crystal & symmetry & method & theoretical E$_{gap}$ [eV] & lab value \\
\hline
rhodium monophosphide & Pnma & rMGGAC & 0.00 & RhP (phase not stated): band gap 0 eV (a metal, no gap) \\